Simulation summary

Within r²SCAN, a Si-site vacancy close to the SiO2/4H-SiC interface, model 3 with SiO2 on both polar faces (interface 1: SiO2 on the (0001) Si-polar face of 4H-SiC, site 3.2 Å into the 4H-SiC, 4 C neighbours) (remark: one site in one model; the defect moves or rebonds away from this site; the same calculation in HSE06 missed its lab check) is found to have an E_t − E_v (+2/+1), 4H-SiC of 0.75 eV.